Calculated properties

Task: estimate the DFT-r2SCAN result for TiAu6 [C2/m].
Answer: ΔEf -0.21 eV/atom

Q: What does r²SCAN+U give for YCoMnO5 [P21/c]?
A: The ΔEf is -2.29 eV/atom.